Calculated properties

AuGaSeTe (P4/mmm, #123) was studied in MACE-MPA-0 (machine-learned potential), where its frequency of the lowest Γ-point optical mode (negative values denote imaginary frequencies) equals 37.18 cm-1.